First-principles data

monoclinic HfO₂(1̄11), initially bare, with O replaced by S at 5.3 per nm², recoil ejection of HfS from the surface, collective outward-normal kick to HfS including bridging ligands, 3 Hf-O, 2 Hf-S and 1 S-Hf surface bonds, Hf 1.44 Å below the highest atom, 1.31 nm² cell, 0 K by PBEsol on r2SCAN geometries (remark: not checked against measurements) -> unrelaxed removal energy of neutral HfS (all atoms fixed) 14.64 eV
slab of Si(100)-(2×1) with each dimer atom capped by one H and HCl subsequently added at an areal density of 5.1 nm⁻², recoil ejection of Cl from the surface, chlorine at the very top of the slab, attached through 1 Cl–Si bond, recoiling perpendicularly outward, 0 K, 1.18 nm² cell by RPBE on r2SCAN geometries (remark: the same calculation in r2SCAN missed its lab check on differences between elements' cohesive energies) -> unrelaxed removal energy of neutral Cl (all atoms fixed) 4.15 eV